We ran ωB97M-V/SMD//B3LYP-D4 with no outer waters on [Hf(CH3O3S)(OH)3(H2O)2] dissolved in water (distorted octahedral, singlet, ligand bound by 1 sulfuryl O; ligand, in any protonation state: methanesulfonate) and found that its Wiberg bond order from Hf to the ligand's sulfuryl O is 0.43, its minimum hafnium–hydroxide Wiberg bond index is 0.85, its maximum Hf–OH Wiberg bond index is 0.87, its lowest Hf–OH2 Wiberg bond index is 0.30 and its max Wiberg BO for Hf–aqua bonds is 0.32.

When [Hf(H2NSO3)(OH)3(H2O)2] dissolved in water (distorted octahedral, singlet, ligand bound by 1 sulfuryl O; ligand, in any protonation state: sulfamate) is calculated with ωB97M-V/SMD//B3LYP-D4 with no outer waters, the Wiberg bond order from Hf to the ligand's sulfuryl O is 0.40, the minimum hafnium–hydroxide Wiberg bond index is 0.85, the maximum Hf–OH Wiberg bond index is 0.88, the lowest Hf–OH2 Wiberg bond index is 0.31 and the max Wiberg BO for Hf–aqua bonds is 0.32.